According to DFT (PBEsol), orthorhombic Cu₇Si [Immm] has an atomic volume of 11.4 Å³ per atom.
According to r2SCAN meta-GGA, a neutral O interstitial defect in monoclinic Ga₇Zn₅La [C2] (simulation box of 26 atoms) has a displacement d_max of the most displaced host atom of 0.311 Å.
At the optB88-vdW level, a neutral N interstitial defect in orthorhombic In₂CuPd₅ [Pbam] (simulation box of 32 atoms) shows a DOS near EF (about ±0.4 eV) of 0.340 states/eV per atom.
At the BEEF-vdW level, monoclinic Mn₂CaI₆ [C2/m] shows a total magnetic moment per cell of 30 μ_B and a maximum atom-resolved spin moment of 4.397 μ_B.
According to r2SCAN meta-GGA, a (101̄0)-oriented trigonal Nb₂ZrCN₂ surface [P3̄m1] (thickness t = 8.2 Å) has a work function Φ of 4.04 eV.
At the PET-OMAD-S (machine-learned potential) level, hexagonal Cu₃TiTa₃ [P6̄m2] shows an atomic volume of 14.7 Å³ per atom.
At the r2SCAN meta-GGA level, orthorhombic BiBa₄TeO [Cmcm] shows a DOS near EF (about ±0.4 eV) of 0.674 states/eV per atom.
At the DFT (PBEsol) level, Mo replacing Hf in hexagonal V₂Hf₃Ge₃ [P6₃/mcm] (on 1 of 12 sublattice sites) shows a DOS near EF (about ±0.4 eV) of 0.645 states/eV per atom.
According to HSE06 hybrid DFT, a neutral O monovacancy (6-fold site) in tetragonal TaCrSr₂O₆ [I4/m] (30-atom host supercell, chemical potentials taken from the elemental phases) (remark: not the ground state; doubtful: it includes the strain energy of another functional's geometry) has a formation energy of 5.93 eV.
According to r²SCAN+SOC, a (010)-oriented orthorhombic In₂PdPt₂Zr₃Mg surface [Amm2] (thickness t = 19.6 Å) has a work function Φ of 4.09 eV.
At the DFT (PBEsol) level, a (100)-oriented tetragonal ZrCuP₂ surface [P4/nmm] (thickness t = 8.9 Å) (remark: doubtful) shows a DOS near EF (about ±0.2 eV) of 0.375 states/eV per atom.
At the HSE06 hybrid DFT level, the (001) surface of BaIrIn2 [Cmcm] (12.1 Å film) (remark: doubtful: it includes the strain energy of another functional's geometry) shows an E_surf of 0.77 J m-2.